First-principles data

[HSE06] Ni5Pt (space group P-6m2, hexagonal) (remark: doubtful: the cell isn't fully relaxed): calculated band gap = 0.00 eV
[HSE06] Cu2ZrSiGe (space group Cmcm, orthorhombic): bulk modulus = 139 GPa
[HSE06] ScGaInAsS3 (space group Cm, monoclinic): calculated band gap = 1.51 eV
[HSE06] Ta3Ge2Sn (space group P3m1): calculated band gap = 0.00 eV
[MGGAC] Al5GaPAs5 (space group P3m1, trigonal), ε_biax = +2.4% in the (0001) plane: calculated smallest direct gap = 2.175 eV
[vdW-DF3-opt1] Ga9Mo2Ti (space group Fmmm, orthorhombic): formation energy = -0.20 eV/atom
[r2SCAN+D3(BJ)] Ga3As2Sb (space group P3m1), on the lattice of In3As2Sb: density of states within about 0.2 eV of the Fermi level = 0.042 states/eV per atom
[PBEsol] Pd2RbK3O4 (space group Cm, monoclinic): static dielectric constant = 9.7
[PBEsol] GaSc3N4 (space group Cmmm, orthorhombic): formation energy = -1.57 eV/atom
[HISS] rutile iridium dioxide, ε = +2% along [100], all other strain components zero: density of states within about 0.2 eV of the Fermi level = 0.367 states/eV per atom, energy relative to the unstrained cell = 4.996 meV/atom, uniaxial stress, positive in tension = 7.653 GPa
[PBEsol+DMFT] MnSnF6 (space group P-1), on the lattice of CuSnF6: calculated band gap = 4.36 eV
[LDA] CaSr2BaO4 (space group Cmmm, orthorhombic), (001) plane strained biaxially by -2.4%, remaining dimensions unchanged: energy relative to the unstrained cell = 15.62 meV/atom, mean in-plane stress, positive in tension = -6.691 GPa
[r2SCAN+rVV10] ditantalum silicide (space group I4/mcm, tetragonal), ε_biax = +1.2% in the (110) plane: density of states within about 0.2 eV of the Fermi level = 0.504 states/eV per atom
[vdW-DF-cx] In7Pb2 (space group P-31m): volume = 27.0 Å³/atom
[r2SCAN] scheelite-type LuVO4 (space group I41/a): density = 7.047 g/cm³, mean distance to the nearest neighbour = 1.825 Å, lattice constant a = 4.983 Å, lattice constant c = 11.01 Å, mean distance from the Lu site to its 8 nearest neighbours = 2.324 Å [expt.: LuVO4 (zircon-type, I41/amd): density 6.266 g/cm³ (single crystal, 296 K, X-ray density, single-crystal X-ray diffraction)]
[PET-OMat-S (machine-learned potential)] SrCa5O6 (space group C2/m): bulk modulus = 98 GPa
[PBEsol] hexagonal gadolinia (space group P-3m1, trigonal): density = 8.691 g/cm³, mean distance to the nearest neighbour = 2.297 Å, lattice constant a = 3.702 Å, lattice constant c = 5.835 Å, mean distance from Gd to its 4 nearest neighbours = 2.251 Å [expt.: Gd2O3 (Ia-3): density 7630 kg/m³]
[optB88-vdW] VMoTe4 (space group P-6m2, hexagonal), -1.5% uniaxial deformation along [1-100]: magnetic moment = 0.16 μB/atom
[HSE06+BSE] AlNbO4 (space group Cmmm), +3% uniaxial strain along [100], other dimensions held: binding energy of the lowest direct exciton = 0.549 eV
[r2SCAN] HgBe2SSe2 (space group P3m1): density = 5.728 g/cm³, mean distance to the nearest neighbour = 2.231 Å, lattice constant a = 3.764 Å, lattice constant c = 9.655 Å, mean distance from the Be site to its 4 nearest neighbours = 2.242 Å
[GFN1-xTB (tight binding)] In4P2AsSb (space group P3m1, trigonal): volume = 28.7 Å³/atom
[PBEsol] AlPt2Mo4Nb (space group P-4m2, tetragonal): volume = 15.4 Å³/atom
[PBEsol] WFr2OCl5 (space group I4mm, tetragonal), ε_biax = +1% in the (001) plane (remark: without LO-TO splitting): highest zone-center phonon = 950 cm-1
[PBEsol] Mo4Nb2TaTi (space group R-3m, rhombohedral), lattice fixed to that of TiTaW2Mo4: resistivity at 300 K = 8.8 μΩ cm
[r2SCAN] Pd4HfLu3 (space group Cm, monoclinic), +0.8% uniaxial deformation along [001]: lattice constant a = 7.046 Å, lattice constant b = 8.972 Å, lattice constant c = 5.416 Å, density = 11.62 g/cm³, mean distance to the nearest neighbour = 2.784 Å, shortest distance from Lu to its first shell of neighbours = 2.779 Å
[Stillinger-Weber (force field)] Zn3CdSe2Te2 (space group R3m, rhombohedral): elastic constant C44 = 26.46 GPa, Poisson's ratio (Hill average) = 0.312, longitudinal speed of sound in a polycrystal = 4.286 km/s, transverse speed of sound in a polycrystal = 2.239 km/s, elastic Debye temperature = 249.6 K
[optB86b-vdW+U] MnPd2O6 (space group P-31m): hole mass (harmonic mean over directions) = 2.867 m_e, largest spin moment on one atom = 3.251 μB
[PBEsol] PbSnSr3Li4N6 (space group Cm, monoclinic) (remark: without LO-TO splitting): highest zone-center phonon = 677 cm-1
[HSE06] Li10N3Br (space group P-6m2, hexagonal), ε_biax = +1% in the (0001) plane: volume = 13.0 Å³/atom
[HSE06] Cd4MgSe5 (space group I-4m2, tetragonal): calculated smallest direct gap = 1.847 eV
[PBEsol on HSE06 bands+SOC] ZnMgO2 (space group P63mc, hexagonal): electron mobility at 300 K (mean over directions) = 240.1 cm²/(V s), electron mobility at 300 K (in the basal plane) = 258.1 cm²/(V s), electron mobility at 300 K (along c) = 204.1 cm²/(V s)
[PET-MAD-S 1.6 (machine-learned potential)] AuAg2MgBa (space group Imm2, orthorhombic): volume = 24.7 Å³/atom